polar orthorhombic (Pca21) ZrO2 with Ti on 9.38% of the cation sites, stress-free, one quasi-random Zr29Ti3O64 cell | HSE06 hybrid DFT (remark: not checked against measurements) | tr(ε∞)/3 4.76
barium-doped Hf0.5Zr0.5O2, monoclinic P21/c polymorph, 3.12% cation-site substitution, 1.56% of O sites vacant as compensation, εxx = εyy = 0% referred to the polar phase's (111) plane, this phase's own lowest-energy orientation, one SQS realization, Zr16Hf15BaO63 | DFT (PBEsol) (remark: not checked against measurements) | tr(ε∞)/3 5.10
charge-compensated Y-doped tetragonal Hf0.25Zr0.75O2 (P42/nmc) with Y on 12.5% of cation sites and vacancies on 3.12% of O sites, unstressed, disorder represented by a single Zr21Hf7Y4O62 quasirandom cell | DFT (PBEsol) (remark: not checked against measurements; the tetragonal cell is distorted, and is tetragonal only on average) | tr(ε∞)/3 5.30
lutetium and niobium co-doped tetragonal-phase Hf0.5Zr0.5O2 (P42/nmc), at 12.5% and 12.5% of cation sites, respectively, unstressed, disorder represented by a single Hf12Zr12Lu4Nb4O64 quasirandom cell | r2SCAN meta-GGA (remark: not checked against measurements) | tr(ε∞)/3 4.94
tetragonal (P42/nmc) HfO2, clamped to the polar phase's (101) plane at +2% biaxial strain, in its own lowest orientation | r2SCAN+rVV10 (remark: not checked against measurements; the tetragonal cell is distorted, and is tetragonal only on average) | tr(ε∞)/3 4.72
tetragonal (P42/nmc) Hf0.5Zr0.5O2 with Ge on 6.25% of the cation sites, clamped to the polar phase's (001) plane at 0% biaxial strain, in its own lowest orientation, one quasi-random Hf15Zr15Ge2O64 cell | DFT-LDA (remark: not checked against measurements; the tetragonal cell is distorted, and is tetragonal only on average) | tr(ε∞)/3 5.25
P21/c monoclinic HfO2 with cation-site Gd (3.12%) and anion-site F (1.56%), unstressed, disorder represented by a single Hf31GdO63F quasirandom cell | r2SCAN meta-GGA (remark: not checked against measurements) | tr(ε∞)/3 4.51
Hf0.5Zr0.5O2, tetragonal, S.G. P42/nmc, 6.25% of cation sites occupied by Si, εxx = εyy = -2% referred to the polar phase's (111) plane, this phase's own lowest-energy orientation, one SQS realization, Hf15Zr15Si2O64 | r2SCAN meta-GGA (remark: not checked against measurements; the tetragonal cell is distorted, and is tetragonal only on average) | tr(ε∞)/3 4.74
charge-compensated Yb-doped tetragonal Hf0.5Zr0.5O2 (P42/nmc) with Yb on 18.8% of cation sites and vacancies on 4.69% of O sites, unstressed, disorder represented by a single Hf13Zr13Yb6O61 quasirandom cell | r2SCAN meta-GGA (remark: not checked against measurements; the tetragonal cell is distorted, and is tetragonal only on average; nearer to cubic than to tetragonal) | tr(ε∞)/3 4.70
tetragonal (P42/nmc) Hf0.5Zr0.5O2 with Al on 6.25% of the cation sites and Ta on 6.25% of the cation sites, clamped to the polar phase's (001) plane at +2% biaxial strain, in its own lowest orientation, one quasi-random Hf14Zr14Al2Ta2O64 cell | r2SCAN+rVV10 (remark: not checked against measurements; the tetragonal cell is distorted, and is tetragonal only on average) | tr(ε∞)/3 4.75
polar orthorhombic (Pca21) Hf0.5Zr0.5O2 with S on 3.12% of the anion sites, unstressed, disorder represented by a single Hf16Zr16O62S2 quasirandom cell | r2SCAN meta-GGA (remark: not checked against measurements) | tr(ε∞)/3 5.09
polar orthorhombic (Pca21) HfO2 with W on 12.5% of the cation sites and compensating vacancies on 6.25% of the cation sites, stress-free, one quasi-random Hf26W4O64 cell | HSE06 hybrid DFT (remark: not checked against measurements; the cell is held, and may deform if free) | tr(ε∞)/3 4.43
charge-compensated Sc-doped tetragonal HfO2 (P42/nmc) with Sc on 12.5% of cation sites and vacancies on 3.12% of O sites, εxx = εyy = -2% referred to the polar phase's (001) plane, this phase's own lowest-energy orientation, one SQS realization, Hf28Sc4O62 | DFT-LDA (remark: not checked against measurements) | tr(ε∞)/3 5.14
niobium- and nitrogen-doped tetragonal ZrO2 (space group P42/nmc) with Nb on 12.5% of the cation sites and N on 6.25% of the anion sites, unstressed, disorder represented by a single Zr28Nb4O60N4 quasirandom cell | r2SCAN meta-GGA (remark: not checked against measurements; the tetragonal cell is distorted, and is tetragonal only on average) | tr(ε∞)/3 5.42
Dy-doped polar orthorhombic ZrO2 (Pca2₁) with Dy on 6.25% of cation sites and charge-compensating vacancies on 1.56% of O sites, unstressed, disorder represented by a single Zr30Dy2O63 quasirandom cell | HSE06 hybrid DFT (remark: not checked against measurements) | tr(ε∞)/3 4.61
ZrO2:Sn (Pca2₁, Sn on 12.5% of cation sites), unstressed, disorder represented by a single Zr28Sn4O64 quasirandom cell | DFT (PBEsol) (remark: not checked against measurements) | tr(ε∞)/3 5.47
monoclinic (P21/c) Hf0.5Zr0.5O2 with Ge on 6.25% of the cation sites and Ti on 6.25% of the cation sites, stress-free, one quasi-random Hf14Zr14Ge2Ti2O64 cell | r2SCAN meta-GGA (remark: not checked against measurements) | tr(ε∞)/3 4.79
charge-compensated Co-doped tetragonal Hf0.5Zr0.5O2 (P42/nmc) with Co on 3.12% of cation sites and vacancies on 1.56% of O sites, unstressed, disorder represented by a single Zr16Hf15CoO63 quasirandom cell | r2SCAN+rVV10 (remark: not checked against measurements; the cell is held, and may deform if free) | tr(ε∞)/3 4.92
P21/c HfO2 co-doped with 6.25% Y and 6.25% Gd on the cation sublattice, charge-compensated by vacancies on 3.12% of O sites, unstressed, disorder represented by a single Hf28Y2Gd2O62 quasirandom cell | HSE06 hybrid DFT (remark: not checked against measurements) | tr(ε∞)/3 4.16
charge-compensated Mg-doped tetragonal Hf0.5Zr0.5O2 (P42/nmc) with Mg on 3.12% of cation sites and vacancies on 1.56% of O sites, εxx = εyy = +1% referred to the polar phase's (111) plane, this phase's own lowest-energy orientation, one SQS realization, Zr16Hf15MgO63 | r2SCAN+rVV10 (remark: not checked against measurements; the tetragonal cell is distorted, and is tetragonal only on average) | tr(ε∞)/3 4.84
charge-compensated Sc-doped tetragonal ZrO2 (P42/nmc) with Sc on 6.25% of cation sites and vacancies on 1.56% of O sites, εxx = εyy = -3% referred to the polar phase's (001) plane, this phase's own lowest-energy orientation, one SQS realization, Zr30Sc2O63 | r2SCAN+rVV10 (remark: not checked against measurements) | tr(ε∞)/3 5.06
HfO2 in the polar orthorhombic Pca2_1 structure with Zr replacing 50% of the cations, the dopants filling adjacent (001) cation planes of the polar phase in turn, Hf16Zr16O64 periodic cell, no epitaxial constraint, relaxed lattice | DFT (PBEsol) (remark: not checked against measurements) | tr(ε∞)/3 5.33
Hf0.25Zr0.75O2, tetragonal, S.G. P42/nmc, 3.12% of cation sites occupied by Ce, unstressed, disorder represented by a single Zr24Hf7CeO64 quasirandom cell | r2SCAN meta-GGA (remark: not checked against measurements) | tr(ε∞)/3 5.07
charge-compensated Al-doped tetragonal Hf0.5Zr0.5O2 (P42/nmc) with Al on 12.5% of cation sites and vacancies on 3.12% of O sites, εxx = εyy = 0% referred to the polar phase's (111) plane, this phase's own lowest-energy orientation, one SQS realization, Hf14Zr14Al4O62 | r2SCAN+rVV10 (remark: not checked against measurements; the tetragonal cell is distorted, and is tetragonal only on average) | tr(ε∞)/3 4.68